{"compound": "hydroxylated monoclinic HfO2(-111), with 2.3 terminal OH and 2.3 bridging OH per nm²", "system": "reaction O-H* + MoF6 → O-MoF5* + HF (with that O pulled off the surface), 1.31 nm² cell, gas at 10 Pa", "method": "transition-state theory on ωB97M-V//r²SCAN+rVV10", "remark": "r2SCAN+rVV10 missed its lab check on sticking probabilities; a lower path may exist; includes a rearrangement of the surface; the adsorbed and transition states count from slightly different forms of the surface; the adsorbed molecule has a nearly broken bond; with estimated vibrations", "log10 of the net rate per site in s⁻¹ at 150 °C, for this reaction in the absence of competing ones": 4.2, "log10 of the net rate per site in s⁻¹ at 250 °C, for this reaction in the absence of competing ones": 4.2, "log10 of the net rate per site in s⁻¹ at 350 °C, for this reaction in the absence of competing ones": 4.2, "log10 of the net rate per site in s⁻¹ at 450 °C, for this reaction in the absence of competing ones": 4.1}
{"compound": "bare Ru(0001)", "system": "trihydrido(trimethylamine)aluminium adsorbed on a full inhibitor layer of (dimethylamino)trimethylsilane (bound by SiMe3(NMe2) → SiC5H14N* + ½ H2; 1.9 per nm²), 1.57 nm² cell", "method": "optB88-vdW//r²SCAN+rVV10", "remark": "not checked against measurements; it binds more strongly between the inhibitors", "molecular adsorption energy (negative if bound) [eV]": -0.54}
{"compound": "bare W(110)", "system": "reaction Hf(MeCp)2Me2 → C14H19Hf* + H* (by C-H scission; Hf(MeCp)2Me2 = dimethylbis(methylcyclopentadienyl)hafnium) at a full inhibitor layer of acetylacetone (enol) (bound by Hacac → C5H7O2* + ½ H2; 2.7 per nm²), 1.48 nm² cell", "method": "rev-vdW-DF2//r²SCAN+rVV10", "remark": "not checked against measurements", "apparent activation energy relative to the separated reactants [eV]": 1.60, "activation barrier from the adsorbed state [eV]": 2.18, "TS energy on the inhibited surface relative to that on the uninhibited surface, each at its best site [eV]": 3.66}
{"compound": "pristine TiN(100)", "system": "(1,3-cyclohexadiene)(p-cymene)ruthenium adsorbed on a full inhibitor layer of bis(dimethylamino)dimethylsilane (bound by SiMe2(NMe2)2 → SiC4H12N* + C2H6N*; 1.1 per nm²), in-plane cell area 1.78 nm²", "method": "transition-state theory on rev-vdW-DF2//r²SCAN+rVV10", "remark": "not checked against measurements; with estimated vibrations", "log10 of the molecular desorption rate constant in s⁻¹ at 150 °C": 11.9}
{"compound": "amorphous SiO2 with 4.1 OH per nm²", "system": "reaction O-H* + Mo(MeCp)(CO)2(NO) → O-Mo(CO)2(NO)* + MeCpH (Mo(MeCp)(CO)2(NO) = dicarbonyl(methylcyclopentadienyl)(nitrosyl)molybdenum) at a full inhibitor layer of acetic acid (bound by AcOH + OH* → C2H3O2* + H2O; 3.4 per nm²), 1.45 nm² cell, gas at 10 Pa", "method": "transition-state theory on rev-vdW-DF2//r²SCAN+rVV10", "remark": "not checked against measurements; one patch of a glass that a learned potential made; the slab has a lower form; with estimated vibrations", "log10 of the net rate per site in s⁻¹ at 150 °C, for this reaction in the absence of competing ones": -24.7, "log10 of the net rate per site in s⁻¹ at 250 °C, for this reaction in the absence of competing ones": -20.2, "log10 of the net rate per site in s⁻¹ at 350 °C, for this reaction in the absence of competing ones": -17.1}
{"compound": "clean Cu(111) surface", "system": "reaction Ru(EtCp)2 → C14H17Ru* + H* (by C-H scission; Ru(EtCp)2 = bis(ethylcyclopentadienyl)ruthenium) at a full inhibitor layer of butyl(dimethylamino)dimethylsilane (bound by SiMe2(nBu)(NMe2) → SiC8H20N* + ½ H2; 1.3 per nm²), less one molecule per cell,, lateral cell area 1.48 nm², under 10 Pa of gas", "method": "transition-state theory on rev-vdW-DF2//r²SCAN+rVV10", "remark": "not checked against measurements; an unconfirmed saddle; assumes that the H is carried off; the inhibitors move aside, over an unknown barrier; with estimated vibrations", "log10 of the net rate per site in s⁻¹ at 150 °C, for this reaction in the absence of competing ones": -8.0, "log10 of the net rate per site in s⁻¹ at 250 °C, for this reaction in the absence of competing ones": -6.6, "log10 of the net rate per site in s⁻¹ at 350 °C, for this reaction in the absence of competing ones": -5.6}